Simulation summary

## Tb2Pd2In (P4/mbm)
r²SCAN results
temperature coefficient of resistivity at 300 K: 0.34 % per K
volume resistivity at 77 K: 7.4 μΩ-cm
resistivity of a 8 nm nanowire along the most favorable of the three axes at 300 K: 39 μΩ-cm
current-weighted carrier mean free path ℓ (300 K): 6.0 nm
transport relaxation time τtr (Drude model, 300 K): 9.8 fs
electronic thermal conductivity κe at 300 K estimated using the Wiedemann-Franz law: 21 W/m-K

## YRu4B4 (I4_1/acd)
GGA-PBEsol results
temperature coefficient of resistivity at 300 K: 0.41 % per K
volume resistivity at 77 K: 17 μΩ-cm
resistivity of a 8 nm nanowire along the most favorable of the three axes at 300 K: 140 μΩ-cm
current-weighted carrier mean free path ℓ (300 K): 1.3 nm
transport relaxation time τtr (Drude model, 300 K): 6.6 fs
electronic thermal conductivity κe at 300 K estimated using the Wiedemann-Franz law: 5.1 W/m-K

## Mg2RhAu (P4/mmm)
PBEsol + SOC results
temperature coefficient of resistivity at 300 K: 0.36 % per K
volume resistivity at 77 K: 1.4 μΩ-cm
resistivity of a 8 nm nanowire along the most favorable of the three axes at 300 K: 23 μΩ-cm
current-weighted carrier mean free path ℓ (300 K): 25 nm
transport relaxation time τtr (Drude model, 300 K): 26 fs
electronic thermal conductivity κe at 300 K estimated using the Wiedemann-Franz law: 97 W/m-K

## Ti4AuInN2 (P-6m2)
PBEsol + SOC results
temperature coefficient of resistivity at 300 K: 0.42 % per K
volume resistivity at 77 K: 4.1 μΩ-cm
resistivity of a 8 nm nanowire along the most favorable of the three axes at 300 K: 55 μΩ-cm
current-weighted carrier mean free path ℓ (300 K): 5.7 nm
transport relaxation time τtr (Drude model, 300 K): 14 fs
electronic thermal conductivity κe at 300 K estimated using the Wiedemann-Franz law: 17 W/m-K

## Lu4Ir7Ge6 (Im-3m)
r²SCAN results
temperature coefficient of resistivity at 300 K: 0.36 % per K
volume resistivity at 77 K: 6.2 μΩ-cm
resistivity of a 8 nm nanowire along the most favorable of the three axes at 300 K: 65 μΩ-cm
current-weighted carrier mean free path ℓ (300 K): 7.9 nm
transport relaxation time τtr (Drude model, 300 K): 17 fs
electronic thermal conductivity κe at 300 K estimated using the Wiedemann-Franz law: 19 W/m-K

## Sr3Zn2Ge4 (C2/m)
r²SCAN results
temperature coefficient of resistivity at 300 K: 0.35 % per K
volume resistivity at 77 K: 19 μΩ-cm
resistivity of a 8 nm nanowire along the most favorable of the three axes at 300 K: 66 μΩ-cm
current-weighted carrier mean free path ℓ (300 K): 5.8 nm
transport relaxation time τtr (Drude model, 300 K): 10 fs
electronic thermal conductivity κe at 300 K estimated using the Wiedemann-Franz law: 7.7 W/m-K

## TaW7 (P4/mmm)
r²SCAN results
temperature coefficient of resistivity at 300 K: 0.37 % per K
volume resistivity at 77 K: 0.71 μΩ-cm
resistivity of a 8 nm nanowire along the most favorable of the three axes at 300 K: 20 μΩ-cm
current-weighted carrier mean free path ℓ (300 K): 25 nm
transport relaxation time τtr (Drude model, 300 K): 23 fs
electronic thermal conductivity κe at 300 K estimated using the Wiedemann-Franz law: 140 W/m-K

## HfTi2O (Cmmm)
r²SCAN results
temperature coefficient of resistivity at 300 K: 0.40 % per K
volume resistivity at 77 K: 2.4 μΩ-cm
resistivity of a 8 nm nanowire along the most favorable of the three axes at 300 K: 24 μΩ-cm
current-weighted carrier mean free path ℓ (300 K): 7.0 nm
transport relaxation time τtr (Drude model, 300 K): 15 fs
electronic thermal conductivity κe at 300 K estimated using the Wiedemann-Franz law: 32 W/m-K

## YRhAl (Pnma)
r²SCAN results
temperature coefficient of resistivity at 300 K: 0.36 % per K
volume resistivity at 77 K: 8.0 μΩ-cm
resistivity of a 8 nm nanowire along the most favorable of the three axes at 300 K: 38 μΩ-cm
current-weighted carrier mean free path ℓ (300 K): 4.3 nm
transport relaxation time τtr (Drude model, 300 K): 8.0 fs
electronic thermal conductivity κe at 300 K estimated using the Wiedemann-Franz law: 16 W/m-K

## TbNiGe2 (Cmcm)
r²SCAN results
temperature coefficient of resistivity at 300 K: 0.36 % per K
volume resistivity at 77 K: 4.5 μΩ-cm
resistivity of a 8 nm nanowire along the most favorable of the three axes at 300 K: 36 μΩ-cm
current-weighted carrier mean free path ℓ (300 K): 6.2 nm
transport relaxation time τtr (Drude model, 300 K): 9.0 fs
electronic thermal conductivity κe at 300 K estimated using the Wiedemann-Franz law: 29 W/m-K

## Ta2AlC MAX phase (P6_3/mmc)
PBEsol + SOC results
temperature coefficient of resistivity at 300 K: 0.41 % per K
volume resistivity at 77 K: 2.0 μΩ-cm
resistivity of a 8 nm nanowire along the most favorable of the three axes at 300 K: 19 μΩ-cm
current-weighted carrier mean free path ℓ (300 K): 9.3 nm
transport relaxation time τtr (Drude model, 300 K): 14 fs
electronic thermal conductivity κe at 300 K estimated using the Wiedemann-Franz law: 47 W/m-K

## Ba2Sb (I4/mmm)
r²SCAN results
temperature coefficient of resistivity at 300 K: 0.34 % per K
volume resistivity at 77 K: 26 μΩ-cm
resistivity of a 8 nm nanowire along the most favorable of the three axes at 300 K: 120 μΩ-cm
current-weighted carrier mean free path ℓ (300 K): 5.7 nm
transport relaxation time τtr (Drude model, 300 K): 12 fs
electronic thermal conductivity κe at 300 K estimated using the Wiedemann-Franz law: 6.6 W/m-K

## Ti4GaC3 (P63/mmc)
r²SCAN results
temperature coefficient of resistivity at 300 K: 0.42 % per K
volume resistivity at 77 K: 2.4 μΩ-cm
resistivity of a 8 nm nanowire along the most favorable of the three axes at 300 K: 30 μΩ-cm
current-weighted carrier mean free path ℓ (300 K): 13 nm
transport relaxation time τtr (Drude model, 300 K): 26 fs
electronic thermal conductivity κe at 300 K estimated using the Wiedemann-Franz law: 38 W/m-K

## rock-salt YSe (Fm-3m)
r²SCAN results
temperature coefficient of resistivity at 300 K: 0.34 % per K
volume resistivity at 77 K: 8.2 μΩ-cm
resistivity of a 8 nm nanowire along the most favorable of the three axes at 300 K: 47 μΩ-cm
current-weighted carrier mean free path ℓ (300 K): 2.9 nm
transport relaxation time τtr (Drude model, 300 K): 3.0 fs
electronic thermal conductivity κe at 300 K estimated using the Wiedemann-Franz law: 19 W/m-K

## Ni3InN (Pm-3m)
r²SCAN results
temperature coefficient of resistivity at 300 K: 0.37 % per K
volume resistivity at 77 K: 3.9 μΩ-cm
resistivity of a 8 nm nanowire along the most favorable of the three axes at 300 K: 44 μΩ-cm
current-weighted carrier mean free path ℓ (300 K): 11 nm
transport relaxation time τtr (Drude model, 300 K): 21 fs
electronic thermal conductivity κe at 300 K estimated using the Wiedemann-Franz law: 29 W/m-K

## Cu3Au-type ScIr3
r²SCAN results
temperature coefficient of resistivity at 300 K: 0.35 % per K
volume resistivity at 77 K: 3.7 μΩ-cm
resistivity of a 8 nm nanowire along the most favorable of the three axes at 300 K: 30 μΩ-cm
current-weighted carrier mean free path ℓ (300 K): 3.9 nm
transport relaxation time τtr (Drude model, 300 K): 5.7 fs
electronic thermal conductivity κe at 300 K estimated using the Wiedemann-Franz law: 35 W/m-K